{"formula": "OH-terminated α-cristobalite SiO2(101), 4.9 single SiOH/nm²", "case": "reaction O-Ni(dmap)* + H2O → O-Ni(OH)* + Hdmap (co-reactant's ligand exchange; following O-H* + Ni(dmap)2 → O-Ni(dmap)* + Hdmap; the grafted Ni is bonded to one O of the surface; dmap = 1-dimethylamino-2-propoxo), lateral cell area of 1.63 nm²", "xc": "r2SCAN+rVV10", "remark": "the reference surface isn't in its lowest form; the reference surface relaxed to a lower form", "length of the new Ni-O bond in the product [Å]": 1.81}